Calculated properties

Calculations on ZrNb2Al in P4/mmm with r2SCAN yield an Im ε$_{inter}$ at ħω = 3 eV of 21 and an Im ε$_{inter}$ at ħω = 5 eV of 6.5.

With r²SCAN+rVV10, we obtain for AlPtSe$_{4}$ in P2/m, #10 an Im ε$_{inter}$ at ħω = 0.5 eV of 4.9, an Im ε$_{inter}$ at ħω = 0.75 eV of 5.6, an Im ε$_{inter}$ at ħω = 1 eV of 5.5, an Im ε$_{inter}$ at ħω = 1.25 eV of 9.0, an Im ε$_{inter}$ at ħω = 1.5 eV of 9.0 and an Im ε$_{inter}$ at ħω = 2 eV of 7.9.

With r2SCAN, we obtain for BIrRu$_{2}$Y in P4/mmm, #123 an Im ε$_{inter}$ at ħω = 3 eV of 27 and an Im ε$_{inter}$ at ħω = 5 eV of 14.

With r2SCAN, we obtain for Al$_{4}$Nb$_{2}$Sc in I4/mmm, #139 an Im ε$_{inter}$ at ħω = 0.5 eV of 35, an Im ε$_{inter}$ at ħω = 0.75 eV of 33, an Im ε$_{inter}$ at ħω = 1 eV of 39, an Im ε$_{inter}$ at ħω = 1.25 eV of 28, an Im ε$_{inter}$ at ħω = 1.5 eV of 21 and an Im ε$_{inter}$ at ħω = 2 eV of 19.